- SrNiCuZn (R3m): rVV10 volume 21 Å³/atom